DFT results

crystal  system  method  remark  log10(r_net / s⁻¹) per site at 150 °C, competing reactions neglected  log10(r_net / s⁻¹) per site at 250 °C, competing reactions neglected  log10(r_net / s⁻¹) per site at 350 °C, competing reactions neglected
amorphous SiO2 with 4.1 OH/nm²  reaction [C2H3O2]* + Mo(C6H6)2 → [C2H3O2]Mo(C6H6)* + C6H6 at a full inhibitor layer of acetic acid (bound by AcOH + OH* → C2H3O2* + H2O; 3.4 per nm²), 1.45 nm² periodic slab, gas held at 10 Pa  transition-state theory on rev-vdW-DF2//r²SCAN+rVV10  not checked against measurements; a structure isn't fully relaxed; from a constrained structure, not a true saddle; one patch of a glass that a learned potential made; the slab has a lower form; with estimated vibrations  -16.7  -13.6  -11.5